Calculated properties

In2AuCoSb2, (11-20) film, around 9 Å in thickness, indices relative to the ordered structure's axes, outermost In exchanged for Ag by DFT-PBEsol → E_vac − E_F 4.65 eV
Ta6VFe (space group I4/mmm), (100) surface, 4.5 Å film by GAM → E_vac − E_F 4.42 eV